r2SCAN+rVV10 on rescaled rev-vdW-DF2 geometries predicts that Ti substituting for one Si atom at a depth of 3.8 Å in Co/Si-terminated CoSi2(110) (remark: the same calculation in rev-vdW-DF2 missed its lab check on pure metals) has a substitution energy (Ti taken from solid Ti, Si returned to solid Si) of -0.16 eV. rev-vdW-DF2 gives RuSi(110) (CsCl prototype, Ru/Si termination) with Zn on one Si site 4.2 Å deep (remark: this method missed its lab check on pure metals) a substitution energy (Zn taken from solid Zn, Si returned to solid Si) of 0.76 eV. RPBE on rescaled rev-vdW-DF2 geometries gives Zr_Mo in the outermost atomic layer of Mo(110) (remark: the same calculation in rev-vdW-DF2 missed its lab check on pure metals) a substitution energy (Zr taken from solid Zr, Mo returned to solid Mo) of -1.03 eV and a segregation energy (from the like site 4.4 Å deep, negative if this site is favored) of -0.84 eV. r2SCAN+rVV10 on rescaled rev-vdW-DF2 geometries predicts that N_Rh in the outermost atomic layer of Rh(100) (nitrogen relaxes away from the ideal site) (remark: the same calculation in rev-vdW-DF2 missed its lab check on pure metals) has a substitution energy (N taken from gaseous NH3 minus 3/2 H2, Rh returned to solid Rh) of 0.99 eV and a segregation energy (from the like site 3.7 Å deep, negative if this site is favored) of -2.79 eV. BEEF-vdW on rescaled rev-vdW-DF2 geometries gives Si-terminated PtSi(011) with one Pt atom 1.0 Å below the surface replaced by Ni (indices refer to a cell with b < a < c) (remark: the same calculation in rev-vdW-DF2 missed its lab check on pure metals) a substitution energy (Ni taken from ferromagnetic solid Ni, Pt returned to solid Pt) of 0.51 eV and a segregation energy (from the like site 4.0 Å deep, negative if this site is favored) of 0.23 eV. rev-vdW-DF2 gives B_Ta in the outermost atomic layer of Ta(110) (boron relaxes away from the ideal site) (remark: this method missed its lab check on pure metals) a substitution energy (B taken from gaseous BH3 minus 3/2 H2, Ta returned to solid Ta) of -0.46 eV and a segregation energy (from the like site 4.6 Å deep, negative if this site is favored) of -1.08 eV. r2SCAN+rVV10 on rescaled rev-vdW-DF2 geometries gives F_Cu in the outermost atomic layer of Cu(111) (fluorine relaxes away from the ideal site) (remark: the same calculation in rev-vdW-DF2 missed its lab check on pure metals) a substitution energy (F taken from gaseous HF minus ½ H2, Cu returned to solid Cu) of 0.21 eV and a segregation energy (from the like site 4.1 Å deep, negative if this site is favored) of -1.64 eV. RPBE on rescaled rev-vdW-DF2 geometries gives P substituting for one Ni atom at a depth of 4.2 Å in Al/Ni-terminated NiAl(110) (remark: the same calculation in rev-vdW-DF2 missed its lab check on pure metals) a substitution energy (P taken from gaseous PH3 minus 3/2 H2, Ni returned to ferromagnetic solid Ni) of 2.30 eV.